Calculated properties

formula  case  functional  remark  quadrupole coupling C_Q of ⁶⁷Zn [MHz]  field-gradient asymmetry η
amorphous InGaZnO_x (In/Ga/Zn molar ratio 1/3/6)  Zn atom (bonded to 4 O; 3.10 Å from the defect) at interstitial H (charge -1; as H on metal; nearest metals Zn at 1.6 Å, Zn at 1.7 Å, Zn at 2.9 Å, Zn at 3.1 Å and Zn at 3.2 Å)  r²SCAN  such values missed their lab check; a learned potential made the glass; usually not the lowest form at this charge; includes a lasting rearrangement of the glass  15.4  0.37